Simulation summary

crystal; symmetry; method; result
Li₂ZnSnS₄; Pmn2₁; a fit to the RPA's screening (on r2SCAN's bands); screening wave vector 1.21 Å⁻¹
BiSc3Te2; Immm; HSE06 with spin-orbit coupling; base-10 logarithm of the electron carrier concentration per cubic centimeter at room temperature, calculated with the HSE06 hybrid functional 21.62